DFT results

When a 2D sheet of ordered PbSn0.5Ge0.5S2 is calculated with DFT (PBEsol) (remark: doubtful), the conduction band minimum below the vacuum level is 2.70 eV.

When a 2D sheet of BiSbTe3 is calculated with DFT (PBE), the conduction band minimum below the vacuum level is 4.45 eV.